{"compound": "ordered Hf0.5Zr0.5O2", "space_group": "R-3m, #166", "method": "r2SCAN", "calculated band gap [eV]": 3.98}